## splitting of CH2CH* into co-products CH2* and CH* on the (0001) face of ruthenium
harmonic transition-state theory on optB88-vdW//rev-vdW-DF2 results
remark: the same calculation in rev-vdW-DF2 missed its lab check on barriers
log10(k_1/s⁻¹), forward step, T = 200 °C: 3.5
log10(k_1/s⁻¹), forward step, T = 300 °C: 5.3
log10(k_1/s⁻¹), forward step, T = 400 °C: 6.5
log10 of the backward rate constant in site⁻¹ s⁻¹ at 300 °C and unit coverages: 1.4

## the reaction MoO2I2* → MoO2I* + I* on Mo(110) precovered with 23.2 B per nm², 1.12 nm² cell
harmonic transition-state theory on rev-vdW-DF2 results
remark: this method missed its lab check on clean surfaces' barriers; the path may rise further; only an estimate, as no saddle converged; may be too fast, as any rise to the separated fragments isn't counted
log10(k_1/s⁻¹), forward step, T = 200 °C: 10.8
log10(k_1/s⁻¹), forward step, T = 300 °C: 11.1
log10(k_1/s⁻¹), forward step, T = 400 °C: 11.2
log10 of the fraction of gas-phase collisions with the surface that lead to reaction at 300 °C: 0.0